First-principles data

[r2SCAN+rVV10] 3-hexyne adsorbed on dried amorphous SiO2, with strained, exposed Si and 1.4 free OH per nm², non-dissociative adsorption, θ = 0.69 nm⁻² (remark: one small patch, and a learned potential made the glass; the surface is metastable, as it has a lower form; at best metastable, as a reacted form is lower in r2SCAN+rVV10): adsorbate net charge from Bader analysis = 0.12 e, ΔE_vac on adsorption = -0.74 eV
[ωB97X-D3(BJ)] gaseous TaF5(C2H4)⁺, doublet, in loosely held pieces, cation of: (ethylene)pentafluorotantalum (remark: DFT may falsely share the charge between the ion's pieces): shortest tantalum–fluorine distance = 1.834 Å, shortest tantalum–carbon distance = 3.999 Å
[DFT (r2SCAN)] zinc-blende Si0.5Ge0.5 (space group F-43m, no. 216), Va_{Si}-H_{i} associate, an ordered alloy, charge 0, Cs symmetry, atom: the defect's H, with 1 Ge as neighbours (remark: a nearby empty level may soften the modes too much): largest principal self-force constant with all other atoms frozen = 15.4 eV/Å², on-site force constant along the intermediate principal axis (all other atoms fixed) = 1.15 eV/Å², on-site force constant along the softest direction (all other atoms fixed) = 1.02 eV/Å²
[r2SCAN+rVV10//rev-vdW-DF2] HF adsorbed on Si-terminated t-MoSi2(112) (remark: the same calculation in rev-vdW-DF2 missed its lab check): chemisorption or physisorption energy (negative if bound) = -0.30 eV
[r2SCAN on r2SCAN+rVV10 geometries] H-containing amorphous SiBCN (8 at.% H, simulated as Si28B24N54C8H10), reaction B-N + H2 → B-H + H-N of one molecule with one B-N bond, single site chosen for low TS energy: bond length 1.46 Å, attacked B bound to 1 N and 2 C, leaving N bound to 1 B and 2 Si at 98° and 130° to the reacting bond (remark: barely checked against measurements; the glass is a bond-switching model; this glass's gap and easiest reactions may be those of defects; probably about 0.2 eV too low, to judge by coupled cluster on molecules; the attacked bond doesn't fully break): transition state energy ETS (referenced to the free gas and pristine glass) = 1.10 eV, energy barrier relative to the most stable pre-reaction complex at the bond = 1.16 eV
[DD-PBE0 on HSE06 geometries] alpha-alumina, Si_{Al}-Va_{Al} associate, charge +1, spin 3/2, about C3 symmetry, nucleus: Al with 6 O at 1.84 to 1.99 Å, 1.87 Å from the atom with the most spin, mean of 3 alike (remark: the ground state is unsure; the isotropic part lacks core polarization): isotropic component of the aluminum-27 hyperfine interaction = -6.66 MHz, axial part b of the aluminum-27 hyperfine interaction (A∥ = A_iso + 2b) = 0.43 MHz
[transition-state theory on r2SCAN+rVV10] AlN(0001) with 3/4 ML NH2 and 1/4 ML NH3 on the top-layer Al atoms, reaction N-H* + Ru(C6H6)(chd) → N-Ru(C6H6)(chd·H)* (Ru(C6H6)(chd) = (benzene)(1,3-cyclohexadiene)ruthenium), surface cell area 1.00 nm², p = 10 Pa (remark: this method missed its lab check on sticking probabilities; a lower path may exist; includes a surface proton's move; the polar slab has an unscreened field; the product can fall back, so it assumes a further step that takes 1 s): log10 of the net rate per site in s⁻¹ at 150 °C, for this reaction in the absence of competing ones = -24.2, log10 of the net rate per site in s⁻¹ at 250 °C, for this reaction in the absence of competing ones = -22.4, log10 of the net rate per site in s⁻¹ at 350 °C, for this reaction in the absence of competing ones = -21.3, log10 of the net rate per site in s⁻¹ at 450 °C, for this reaction in the absence of competing ones = -20.4
[r2SCAN+rVV10] a free-standing (111) film of 5 cation layers cut from polar orthorhombic (Pca21) Hf0.5Zr0.5O2, polar axis c, Hf and Zr in alternate planes, 1×2 cell, with 3 × (OH⁻ added on the positive face and H⁺ added on the negative face) per 91 Å² cell (remark: not checked against measurements): average M–O_2c bond length on the positive polar face = 2.03 Å, mean net Bader charge of O coordinated to 2 metal atoms at the positive polar face = -1.28 e, average M–O_3c bond length on the positive polar face = 2.18 Å, mean net Bader charge of O coordinated to 3 metal atoms at the positive polar face = -1.33 e, average M–O_4c bond length on the positive polar face = 2.18 Å, mean net Bader charge of O coordinated to 4 metal atoms at the positive polar face = -1.34 e
[DFT-PBEsol] β-gallium oxide (space group C2/m, no. 12), Al_{Ga}-Va_{Ga} associate, at the energy minimum of the migration path (remark: depends on the cell's size; a rival form or path lies close; not checked against measurements): relaxation volume ΔV_rel of the -3 charge state, Fermi energy at the valence band edge = 1.7 Å³, trace of the relaxation volume tensor for q = -3, EF at the CBM = -20.3 Å³
[rev-vdW-DF2] WO(C2H5)Cl3 adsorbate on W(110) (remark: some starts fell apart, so it may be short-lived): adsorbate C–H bond length = 1.20 Å, internal C-C bond length of the adsorbate = 1.53 Å, largest W-Cl bond length inside the adsorbate = 2.62 Å, adsorbate W–O bond length = 2.35 Å
[LAK on r2SCAN geometries] amorphous InGaZnO_x (In/Ga/Zn molar ratio 5/1/6), In atom (neighbours O at 2.00, 2.06, 2.09 and 2.13 Å; nearest metal Zn at 3.06 Å; 2.46 Å from the defect) at an O vacancy (charge +1; the missing O was bonded to 3 In and 1 Zn; nearest metals Zn at 1.8 Å, In at 2.3 Å, In at 2.5 Å, In at 2.8 Å and In at 2.9 Å) (remark: a learned potential made the glass; it may ionize in a larger cell; this form is never the stable one in HSE06): integrated s spin density within the atom's PAW sphere = 0.002 electrons, p-electron spin moment of the atom within its PAW sphere = 0.001 electrons, local d spin magnetization in the PAW sphere = 0.002 electrons
[ωB97M-V/SMD//B3LYP-D4] water attack facilitated by NH3(aq) on the SiN_x model cluster SiF3-NHSiH3 with rupture of the Si–N bond, with 3 extra explicit water molecules and 1 M etchant, via an associative route (remark: this method missed its lab check; no saddle was found, so a constrained structure stands in for it): Eel(TS1, Si-O formation) − Eel(separated reactants) = -30.6 kJ mol⁻¹
[B2GP-PLYP-D3(BJ)//ωB97X-D3(BJ)] the gas-phase dissociation ReO2Cl2 → ReO2Cl + Cl (remark: not checked against measurements): 0 K bond dissociation energy = 3.22 eV
[LC-ωPBE-D3(BJ)/SMD//B3LYP-D4 with no outer waters and a literature proton hydration energy] aqueous half-reaction [Co(C5H7O2)(H2O)4]²⁺ + e⁻ ⇌ [Co(C5H7O2)(H2O)4]⁺, ligand, in any protonation state: acetylacetonate (remark: the same calculation in ωB97M-V/SMD missed its lab check; the method's mean absolute error on like measurements is 0.44 V; a ligand is largely a radical, so the oxidation state is only formal): standard potential E° vs. SHE = 1.39 V
[r2SCAN on r2SCAN+rVV10 geometries] hydrogenated amorphous silicon carbide (a-SiC:H, 42 at.% H, Si40C44H60 cell), reaction Si-CH3 + H2O → Si-OH + CH4 of one molecule with one Si-CH3 bond, at one 1.85 Å bond chosen for a low-lying TS, where the attacked Si has 4 C neighbors and the leaving C has 3 H and 1 Si, at 105°, 111° and 116° to the bond (remark: barely checked against measurements; the glass is a bond-switching model; probably about 0.2 eV too low, to judge by coupled cluster on molecules): transition state energy ETS (referenced to the free gas and pristine glass) = 1.84 eV, energy barrier relative to the most stable pre-reaction complex at the bond = 2.14 eV
[DD-PBE0 on HSE06 geometries] monoclinic zirconia, Cu_{Zr}, charge +1, spin 1, about C1 symmetry, nucleus: O with 1 Cu at 1.80 Å and 2 Zr at 2.10 to 2.23 Å, 2.6 Å from the atom with the most spin (remark: a lower, rearranged state exists): ¹⁷O Fermi contact term = -2.28 MHz, anisotropic ¹⁷O hyperfine coupling constant b (A∥ = a + 2b) = -4.15 MHz, e²qQ/h for ¹⁷O = -7.88 MHz, atomic spin population (Voronoi partitioning) = 0.042 electrons
[B3LYP-D4/C-PCM] first intermediate in the aqueous cleavage of the Si-O bond of SiF3-OB(OH)3⁻ (a cluster model of borosilicate glass) by acid hydrolysis with H3O⁺, 3 further explicit waters, etchant at 1 mol/L, associative path; at this point: adduct: distance between the central Si and the leaving O = 1.607 Å
[DFT (r2SCAN)] diamond cubic silicon, B_{Si}-Pt_{Si} associate, charge -1, Cs symmetry, local vibrational mode: the highest of 3, mainly a stretch of Si-B: harmonic frequency ω = 688 cm-1, harmonic wavenumber for a supercell of 64 lattice sites with single-k-point sampling = 712 cm-1, harmonic local-mode frequency with boron-10 substituted for the defect's boron-11 atom = 716 cm-1, harmonic wavenumber for ²⁸Si → ³⁰Si substitution at a site 2.01 Å from the B atom of the defect = 684 cm-1
[HSE06 on r2SCAN geometries] amorphous InGaZnO_x (In/Ga/Zn molar ratio 2/1/1), In atom (bonded to 5 O; to 4 O without the defect; 2.93 Å from the defect) at interstitial H (charge +1; as a hydroxyl; nearest metals Zn at 2.3 Å, In at 2.6 Å, In at 2.7 Å, In at 2.9 Å and In at 2.9 Å) (remark: such values missed their lab check, which had only other elements; a learned potential made the glass; the sign means little, as η is near 1): ¹¹⁵In quadrupolar coupling constant C_Q = -347 MHz
[r2SCAN+rVV10] HfO2:La (Pca2₁, 6.25% cation-site substitution, 1.56% of O sites vacant for charge balance), (111) layer strained biaxially by +2%, random alloy modelled by a single Hf30La2O63 SQS, no domain walls, long axis as 1 and polarization direction as 3, fluorite taken as the nonpolar reference: e33 (clamped-ion) = 0.56 C/m2, ionic contribution to the piezoelectric coefficient e33 = -2.11 C/m2, unrelaxed-ion elastic constant C33 = 418 GPa
[r2SCAN-D4//ωB97X-D3(BJ)] gaseous BHCl2, name: dichloroborane (remark: not checked against measurements): adiabatic electron affinity (EA_a) = 0.40 eV, anion vertical detachment energy = 1.36 eV
[transition-state theory on optB88-vdW//r2SCAN+rVV10] bare (110) face of molybdenum, reaction Ru(EtCp)2 → C14H17Ru* + H* (by C-H scission; Ru(EtCp)2 = bis(ethylcyclopentadienyl)ruthenium) at a full inhibitor layer of bis(dimethylamino)dimethylsilane (bound by SiMe2(NMe2)2 → SiC6H17N2* + ½ H2; 2.0 per nm²), surface cell area 1.54 nm², p = 10 Pa (remark: not checked against measurements; an unconfirmed saddle; the inhibitors move aside, over an unknown barrier; with estimated vibrations): Arrhenius activation energy Ea with the adsorbed state as initial state, T = 250 °C = 0.88 eV, log10 of the rate constant from the adsorbed state in s⁻¹ at 250 °C = 4.4, log10 of the reverse rate constant in s⁻¹ at 250 °C = 2.2, log10 of the reactive sticking probability at 250 °C = -5.3
[LAK on r2SCAN geometries] amorphous indium zinc oxide with an atomic In:Zn ratio of 1:3, O atom (bonded to 1 In and 2 Zn; 2.90 Å from the defect) at an O vacancy holding one H (charge +1; as H on metal; the missing O was bonded to 1 In and 3 Zn; nearest metals Zn at 2.0 Å, Zn at 2.0 Å, In at 2.4 Å, Zn at 2.4 Å and Zn at 3.2 Å) (remark: such values missed their lab check; a learned potential made the glass): ¹⁷O quadrupole coupling C_Q (eQV_zz/h) = 3.60 MHz
[DFT (LDA)] 2D GeS (monolayer, SnS prototype), strained by -2% along armchair and clamped along zigzag, atoms relaxed from a polar structure (remark: not checked against measurements): lattice parameter in the armchair direction = 3.885 Å, lattice period along the zigzag axis = 3.715 Å, height difference h between the uppermost and lowermost atomic planes = 2.39 Å, cation off-centering along the armchair direction = 0.269 Å, 2D in-plane polarization Pin = 323 pC/m, effective charge per metal atom averaged over the polar displacement = 5.4 e
[r2SCAN+rVV10 with PBEsol's Born charges and ε∞] (001) superlattice composed of the perovskites SrTiO3 and BaTiO3, 1 and 1 cation planes in turn, stress-free, space group Cm, pseudocubic axes a ≤ b, single domain at 0 K and fixed strain (remark: this method missed its lab check; functionals disagree over twofold along one direction; the cell is polar, so this may be a frozen ferroelectric's response; omits the quantum motion that keeps real SrTiO3 non-polar): mean static relative permittivity = 107, static dielectric constant perpendicular to the layers = 102, static dielectric constant ε0 in the a direction = 109, static permittivity in the b direction = 109, static permittivity parallel to the c axis = 102
[one-shot HSE06 on r2SCAN+rVV10 orbitals and geometries] a free-standing (111) film of 5 cation layers cut from polar orthorhombic (Pca21) HfO2, polar axis c, with 2 H2O taken up on each face per 45 Å² cell (remark: not checked against measurements; sensitive to the arrangement of H): change in ionization potential relative to the bare film (from the bulk VBM, averaged over both surfaces) = -0.16 eV
[harmonic transition-state theory on RPBE//rev-vdW-DF2] CHNH* → CNH* + H* on Si-terminated TiSi(210) (b < c < a): log10 of the forward rate coefficient in s⁻¹ at 200 °C = 6.2, log10 of the forward rate coefficient in s⁻¹ at 300 °C = 7.6, log10 of the forward rate coefficient in s⁻¹ at 400 °C = 8.6, common logarithm of the rate constant of the back reaction in s⁻¹ per site, at 300 °C and unit coverages = 11.2
[binary-encounter-Bethe (BEB) theory on Hartree-Fock orbitals with an ωB97M-V threshold] gaseous Mo(O2CH), name: (formato)molybdenum (remark: not checked against measurements; Hartree-Fock's electronic state may differ from DFT's): σ_max (total electron-impact ionization) = 9.75 Å², peak position of the electron-impact ionization cross section = 82 eV
[ωB97M-V/SMD//B3LYP-D4] HCl-mediated Ga–O bond scission in [Ga(OH)3–OSi(OH)3]⁻ (Ga silicate cluster model) in water, 3 more waters included explicitly, 1 mol dm⁻³ etchant with its components already associated, metal first takes up the new ligand (remark: this method missed its lab check; the change with temperature is unreliable; the metal has fewer neighbors than in many solids, so may react far more easily than its film; the metal may hold too few waters; ωB97M-V's barriers on metals are below measured ones; forms with a further bridge, which can be much lower, were left out): overall free-energy barrier ΔG‡ (80 °C, largest climb from the reactants or any earlier minimum) = 44.4 kJ mol⁻¹, log10 of the reaction rate per bond in 1/s from the Eyring equation at 80 °C with the preassociated etchant complex at 1 M = 6.3
[r2SCAN+rVV10//rev-vdW-DF2] reaction Al(CH3)2* + NiCl2* → Al(CH3)2Cl* + NiCl* on the Al/Ni-terminated NiAl(110) surface (remark: this method puts whole depositions too far uphill): ΔE of reaction with adsorbates at infinite separation = 0.06 eV
[HSE06 on r2SCAN geometries] a-InGaZnO4 (cooling rate 270 K/ps), H on metal at an O vacancy holding one H (charge -1; with two electrons trapped on metals) (remark: such values missed their lab check, which had only other elements; a learned potential made the glass; most sites may ionize in a larger cell; some sites aren't minima in HSE06; most sites include a lasting rearrangement of the glass; most sites are probably less stable than at charge +1): size of the quadrupole coupling C_Q of ²H (mean over the 4 sites where it's bonded to 1 In and 1 Ga) = 0.074 MHz
[DFT (r2SCAN)] amorphous gallium zinc oxide with an atomic Ga:Zn ratio of 1:2, Zn atom (with a share of the trapped electrons; neighbours O at 2.00, 2.02 and 2.07 Å; nearest metal Ga at 2.38 Å; 3.23 Å from the defect) at interstitial H (charge -1; as a hydroxyl; nearest metals Ga at 2.3 Å, Zn at 2.4 Å, Ga at 2.7 Å, Ga at 2.8 Å and Zn at 2.9 Å) (remark: such values missed their lab check; a learned potential made the glass; metals trap two of the electrons, and in HSE06 such forms are almost never as stable as charge +1): ⁶⁷Zn NQCC (C_Q) = -24.8 MHz, η (EFG) = 0.68